Computed values

When SrTa2S6 in C2/m is calculated with r2SCAN+rVV10, the formation energy is -1.3 eV per atom. We ran DFT (r2SCAN) on La2HfIr4Si3 in P-4m2 and found that its reflectance (450 nm) is 45 %, its reflectance (550 nm) is 41 %, its reflectance (633 nm) is 42 % and its reflectance (650 nm) is 42 %.